Simulation summary

| Formula | Symmetry | System | Theory | Volume [Å³/atom] |
|---|---|---|---|---|
| Pb4MgSSe4 | I4/m, no. 87 | (001)-plane biaxial strain: -1% | SG4 | 25.8 |